DFT results

With r2SCAN meta-GGA, we obtain for P substituting for Rh at the Σ3 (112)[1-10] symmetric tilt grain boundary in RhAl with the CsCl structure (lowest-energy site, one solute atom per 0.87 nm²) a shortest P-Rh distance from the solute of 2.31 Å, a shortest P-Al distance from the solute of 2.57 Å, a Bader partial charge of the P impurity atom of -1.33 e and a V_Voronoi of the P solute of 14.1 Å3.